ωB97X-D3(BJ) gives gaseous BF3(OMe2)⁺ (doublet, in loosely held pieces, cation of: (dimethyl ether)trifluoroboron) a Hirshfeld partial charge on boron of 0.45 e, a minimum Hirshfeld charge on a single F atom of -0.16 e, a most positive Hirshfeld charge on a single F atom of -0.12 e, an unpaired spin population on boron from Hirshfeld analysis of 0.00 and an unpaired spin population on each fluorine from Hirshfeld analysis of 0.00.